DFT results

Q: What does HSE06 hybrid DFT give for trigonal Mn₂CrTe₆ (P-31m, trigonal)?
A: The calculated energy gap is 0.00 eV.

Task: estimate the HSE06 hybrid DFT result for trigonal HgMnTiI₆ (P312, trigonal).
Answer: calculated energy gap 0.16 eV

Q: What does HSE06 hybrid DFT give for tetragonal SrAgF₄ (I4₁/a, tetragonal)?
A: The calculated energy gap is 3.00 eV.

Q: What does r2SCAN+rVV10 give for Sc3In3HfSe8 (R-3m)?
A: The calculated energy gap is 0.07 eV.